DFT-r2SCAN gives Y2Rh3Zn [R-3m] a reflectance at 450 nm of 61 %, a reflectance at 550 nm of 58 %, a reflectance at 633 nm of 55 % and a reflectance at 650 nm of 55 %.
DFT-r2SCAN predicts that CaAgGa [P-6m2] has a reflectance at 450 nm of 68 %, a reflectance at 550 nm of 59 %, a reflectance at 633 nm of 53 % and a reflectance at 650 nm of 59 %.
r²SCAN+rVV10 predicts that CsCuPaS4 [P21/m] has a reflectance at 450 nm of 26 %, a reflectance at 550 nm of 38 %, a reflectance at 633 nm of 34 % and a reflectance at 650 nm of 34 %.
DFT-r2SCAN predicts that YCoSn3 [I4mm] has a reflectance at 450 nm of 50 %, a reflectance at 550 nm of 56 %, a reflectance at 633 nm of 57 % and a reflectance at 650 nm of 57 %.